Ni5Pd2Pt5 [C2/m]
functional: DFT-r2SCAN
plasma frequency: 4.95 eV
rms Fermi velocity: 3.41 ×10⁵ m/s
resistivity times mean free path: 8.88 ×10⁻¹⁶ Ω m²
lowest plasma frequency: 4.61 eV
highest plasma frequency: 5.18 eV
resistivity times mean free path along best axis: 8.39 ×10⁻¹⁶ Ω m²

TiPd2Zn3 [P4mm]
functional: DFT-r2SCAN
plasma frequency: 3.79 eV
rms Fermi velocity: 4.37 ×10⁵ m/s
resistivity times mean free path: 16.3 ×10⁻¹⁶ Ω m²
lowest plasma frequency: 2.67 eV
highest plasma frequency: 4.24 eV
resistivity times mean free path along best axis: 13.0 ×10⁻¹⁶ Ω m²

CrCoB [Pnma]
functional: DFT-r2SCAN
plasma frequency: 1.54 eV
rms Fermi velocity: 1.35 ×10⁵ m/s
resistivity times mean free path: 30.8 ×10⁻¹⁶ Ω m²
lowest plasma frequency: 1.47 eV
highest plasma frequency: 1.59 eV
resistivity times mean free path along best axis: 27.7 ×10⁻¹⁶ Ω m²

V3Pd [Cmmm]
functional: DFT-r2SCAN
plasma frequency: 3.80 eV
rms Fermi velocity: 3.03 ×10⁵ m/s
resistivity times mean free path: 11.6 ×10⁻¹⁶ Ω m²
lowest plasma frequency: 3.07 eV
highest plasma frequency: 4.22 eV
resistivity times mean free path along best axis: 9.16 ×10⁻¹⁶ Ω m²

CoAlSi [P21/m]
functional: DFT-r2SCAN
plasma frequency: 4.27 eV
rms Fermi velocity: 4.32 ×10⁵ m/s
resistivity times mean free path: 12.8 ×10⁻¹⁶ Ω m²
lowest plasma frequency: 4.01 eV
highest plasma frequency: 4.54 eV
resistivity times mean free path along best axis: 11.1 ×10⁻¹⁶ Ω m²